Calculated properties

At the r2SCAN meta-GGA level, LaAg2Al5 (Immm) shows an energy of formation of -0.28 eV per atom.